First-principles data

formula & space group & case & method & remark & result \\
\hline
zinc-blende SiGe & F-43m & vacancy of Ge next to interstitial F, an ordered alloy, charge -1, spin 1, about Cs symmetry & HSE06 & - & combined contribution of all fluorine atoms to the net spin magnetisation 0.05 electrons; combined contribution of all germanium atoms to the net spin magnetisation 1.31 electrons; combined contribution of all silicon atoms to the net spin magnetisation 0.63 electrons \\
pseudomorphic Pt on Pd(110) & - & 2 monolayers & r2SCAN+rVV10 & the slab's magnetism may be an artefact & work function, φ 5.43 eV; minimum first-layer–substrate Pd distance 2.82 Å; q_Bader per atom (first layer) -0.05 e; unsigned Hirshfeld spin moment per atom in the outermost layer 0.43 μB; d-band center (ε_d) of the topmost layer relative to E_F -2.35 eV \\
Dy2O3 & Ia-3, no. 206 & O-site B & DD-RSH-CAM & the host's gap may be too wide; 4f levels left out & (4+/3+) CTL above the VBM 3.90 eV; (4+/3+) CTL below the CBM 2.84 eV; (3+/2+) CTL above the VBM 4.37 eV; (3+/2+) CTL below the CBM 2.37 eV; (1−/3−) CTL above the VBM 6.38 eV; (1−/3−) CTL below the CBM 0.36 eV \\
vacancy of O at the head-to-tail 90° domain wall on (101) in tetragonal PbTiO3 & - & charge +2, defect at (0.5, 0, 0.5) of the non-polar parent's cell, one defect per 89 Å² of wall & r2SCAN on r2SCAN+rVV10 geometries & not checked against measurements; a lower bound & activation energy for motion of an equal area of pristine domain wall 0.047 eV \\
dissociation of adsorbed CH2CH to adsorbed CH2 and CH on NiSi2(111) & - & - & non-spin-polarized r2SCAN+rVV10//rev-vdW-DF2 in VASP & the same calculation in rev-vdW-DF2 missed its lab check; these minima needn't be the lowest & E_a,fwd (from the adjacent pre-TS minimum) 2.081 eV; E_TS − E(local minimum just after the TS) 1.091 eV \\
O at an interstitial site in amorphous In-Ga-Zn oxide (In:Ga:Zn = 2:1:3 at. ratio) & - & at a site where it rests at charge 0 as a peroxide ion, with O bonded to Zn at 1.99 Å, Zn at 2.01 Å, Zn at 2.41 Å, and O bonded to Zn at 2.05 Å, Zn at 2.18 Å, In at 2.27 Å, Fermi level at the conduction band minimum, against ½O2 & HSE06 (relaxed in HSE06) & a learned potential made the glass; not checked against measurements, and a related check on crystals missed; one site in one model; includes a lasting rearrangement of the glass & E_f (q = 0) 0.85 eV; E_f (q = -2) -0.27 eV \\
isolated neutral Li–Zn diatomic system & - & lowest electronic state found, positive if the Zn end is positive & scalar-relativistic r2SCAN & - & dipole moment at a separation of 0.07 Å -0.08 D; dipole moment at a separation of 0.1 Å -0.01 D; dipole moment at a separation of 0.125 Å 0.10 D; dipole moment at a separation of 0.15 Å 0.19 D; dipole moment at a separation of 0.2 Å 0.24 D; dipole moment at a separation of 0.25 Å 0.17 D \\
silicon nitride wet-etch step in which aqueous F⁻ with NH4⁺ breaks the Si-N bond of the model cluster Si(OH)3-N(SiH3)2 & - & 3 further explicit waters, etchant at 1 mol/L, its parts already together, associative path & ωB97M-V/SMD//B3LYP-D4 & this method missed its lab check & E_el(reactant complex) − E_el(separated reactants) -59.1 kJ/mol; TS1 electronic energy relative to the free reactants (Si-F bond forms) -38.0 kJ/mol; relative electronic energy of the first intermediate (adduct, separated reactants = 0) -56.2 kJ/mol; electronic energy of TS2 (H transfer) relative to the separated reactants -7.8 kJ/mol; E_el(INT2, adduct) − E_el(separated reactants) -31.9 kJ/mol; TS3 electronic energy referenced to the free reactants (Si-N bond-breaking and H-transfer step) -22.6 kJ/mol \\
gas-phase dissociative electron attachment e⁻ + NEt → CH3CHN + H⁻ & - & parent molecule: ethylnitrene & CCSD(T)//ωB97X-D3(BJ) & not checked against measurements & thermodynamic energy threshold E_thr at 0 K 0.53 eV \\
amorphous In-Ga mixed oxide with a molar In-to-Ga ratio of 1:2 & - & O atom (neighbours Ga at 1.84 Å (which has 5 O), Ga at 1.90 Å (4 O), In at 2.23 Å (3 O); 3.61 Å from the defect) at an O vacancy holding one H (charge 0; as H on metal; the missing O was bonded to 1 In and 3 Ga; nearest metals Ga at 2.1 Å, In at 2.1 Å, Ga at 2.3 Å, Ga at 2.4 Å and Ga at 3.3 Å) & LAK on r2SCAN geometries & a learned potential made the glass; this form is never the stable one in HSE06 & s-projected atomic spin population (PAW sphere) 0.008 electrons; p component of the local spin magnetization in the PAW sphere 0.045 electrons \\
uncovered, distorted (100) face of TaN in its cubic phase & - & surface Ta atom (bonded to 5 N, and to N of the adsorbate; 0.5 Å below the adsorbate-free surface's top heavy atom) beside reacted SiMe3(NHSiMe3) (split into C3H10NSi (on Ta) and C3H9Si (on Ta)), coverage 0.65 per nm² & PBEsol ΔSCF on r2SCAN+rVV10 geometries & its lab check passed, but had no case like this; the thin slab distorts; the surface is metastable, as it has a lower form; the slab is probably too thin, so it may be 0.4 eV off; other products may be lower & Ta 4f7/2 CLS relative to the substrate component -0.01 eV \\
hexagonal La2O3 & - & La-site C, in its lowest form at each charge & r2SCAN & the same atoms are lower as another defect; not checked against measurements & (1+/3−) CTL above the VBM 3.24 eV; pressure coefficient of the energy separation from the VBM up to the (+1/-3) level 28 meV/GPa; linear pressure coefficient of E_CBM − ε(+1/-3) -26 meV/GPa \\
process AlI(g) + e⁻ → Al⁺(g) + I(g) + 2e⁻ & - & - & CCSD(T)//ωB97X-D3(BJ) & not checked against measurements & thermodynamic energy threshold E_thr at 0 K 9.59 eV \\
elementary step CH3C(C)CCH3* + O* → CH3C(C)CCH2* + OH* on Ru(0001) & - & - & harmonic transition-state theory on rev-vdW-DF2 & this method missed its lab check on barriers & log10(k_f/s⁻¹) at 200 °C, per site at unit coverages -0.5; log10(k_f/s⁻¹) at 300 °C, per site at unit coverages 1.8; log10(k_f/s⁻¹) at 400 °C, per site at unit coverages 3.4; log₁₀(k_−1/s⁻¹), reverse step, per site with θ = 1 for each reacting adsorbate, T = 300 °C 5.1 \\
one tungsten atom on an unsupported 1H-WSe2 monolayer with a pair of selenium vacancies stacked directly above one another in the two faces & - & - & HSE06+rVV10 on r2SCAN+rVV10 geometries & the same calculation in r2SCAN+rVV10 missed its lab check & binding energy at the most stable site, relative to the free atom (positive = bound) 5.21 eV; E_TS − E_free atom for penetration through the sheet -3.48 eV; most favourable site energy, adatom on the perfect sheet taken as zero -4.04 eV; saddle-point energy for permeation through the sheet, relative to an adatom on the pristine sheet -2.31 eV \\
AlN & P63mc, no. 186 & cleavage along a (10-10) plane doped with As at N sites, wurtzite structure, 1.62 As per nm² or 1 per 4 primitive cells of the plane, neutral cell, cut between atomic planes 1.79 Å apart, with Al and N outermost on both sides, with As in the crystal before cleaving & r2SCAN & - & q_Bader(As) -2.22 e; shortest arsenic-aluminum distance 2.232 Å; dilation normal to the plane of the sheet 0.15 Å \\